Calculated properties

[hybrid DFT (HSE06)] monoclinic Zn6S5Te in #5, (100)-oriented surface, 17.4 Å film: ionization potential = 6.25 eV
[DFT (r2SCAN)] tetragonal ordered NaBr0.2I0.8 in #139, (100)-oriented surface, 9.0 Å film: ionization potential = 5.86 eV